Simulation summary

conversion of adsorbed Al(CH3)3Cl and adsorbed Ta(CH3)3Cl into adsorbed Ta(CH3)4Cl and adsorbed Al(CH3)2Cl on Al-terminated Al3Ta(110)
functional: harmonic transition-state theory on optB88-vdW//rev-vdW-DF2
remark: the same calculation in rev-vdW-DF2 missed its lab check on barriers; only an estimate, as no saddle converged
log10 of the site-normalized forward rate constant in s⁻¹ at unit coverages, 200 °C: -4.9
log10 of the site-normalized forward rate constant in s⁻¹ at unit coverages, 300 °C: -2.1
log10 of the site-normalized forward rate constant in s⁻¹ at unit coverages, 400 °C: -0.1
300 °C reverse rate constant per site at unit coverages, log10(k/s⁻¹): 4.3